DFT results

Formula	Symmetry	Functional	Theoretical energy band gap [eV]
MgCd$_{2}$SeTe$_{2}$	C2, monoclinic	HSE06	1.3
Ba$_{2}$AgAuO$_{4}$	C2/m, monoclinic	HSE06	2.1